First-principles data

## orthorhombic Cd2ZnS3 (space group Cmc21)
G0W0 with the Wannier-Mott model (from r2SCAN) results
remark: with the binding by the Wannier-Mott model
calculated Eg^opt (G0W0+BSE): 2.66 eV
energy of the lowest-lying direct excitonic state at the G₀W₀+BSE level: 2.66 eV